1. Cl$_2$SeZr [No. 62]: DFT (r2SCAN) density 3.42 g/cc, cohesive energy 4.58 eV/atom
2. Cl$_5$Fe$_2$OTl [No. 127]: r2SCAN+U+rVV10 computed band gap E$_g$ 1.80 eV
3. CoScSi$_2$Zr [No. 12]: DFT (r2SCAN) density 5.25 g/cc, cohesive energy 5.62 eV/atom, density of states at the Fermi level 0.433 per eV per atom
4. FO$_2$U [No. 11]: r2SCAN+rVV10 mean atomic volume 14.2 Å^3/atom
5. Pb2CdF6 [I4/mmm]: PBE0 E$_f$ -2.37 eV/atom
6. zinc(II) cyanide [No. 215]: DFT (r2SCAN) density 1.91 g/cc, energy above the lowest-energy combination of other phases 284 meV/atom, cohesive energy 5.09 eV/atom; vs experiment: density 1.852 g/cm³ (C3, cubic)
7. B$_2$CdS$_4$ [No. 82]: DFT-PBE mean atomic volume 17.4 Å^3/atom
8. Cl$_8$FeP [No. 57]: r2SCAN+U+rVV10 maximum magnetic moment on an individual atom 3.89 μ_B, saturation magnetization 0.00 T, lowest energy among non-FM spin configurations, referenced to FM -2 meV per magnetic atom
9. CeLi$_2$SSe$_2$ [No. 65]: DFT (r2SCAN) density 3.98 g/cc, energy above the lowest-energy combination of other phases 44 meV/atom, cohesive energy 4.19 eV/atom
10. AgGaP$_2$Se$_6$ [No. 163]: an optimally tuned hybrid (PBE-based, with a spin-orbit correction) computed band gap indirectness (E$_{dir}$ − E$_g$) from the optimally tuned hybrid 0.00 eV
11. AlV2BO8 [P212121], no spin: DFT (r2SCAN) mean atomic volume 16.3 Å^3/atom
12. Al$_2$As$_4$MgSi [No. 31]: DFT (r2SCAN) density 3.64 g/cc, energy above the lowest-energy combination of other phases 9 meV/atom, cohesive energy 3.65 eV/atom